vdW-DF-C09 predicts that the (10-11) face of Au7Ag6 (R-3m, rhombohedral) (9.3 Å slab) (remark: doubtful: it includes the strain energy of another functional's geometry) has a surface energy γ of 1.3 J/m².